{"compound": "gaseous Ba(OH)2", "system": "name: dihydroxobarium", "method": "ωB97X-D3(BJ)", "Ba–O interatomic distance (central atom to ligand) [Å]": 2.273, "θ(O–Ba–O) [deg]": 128}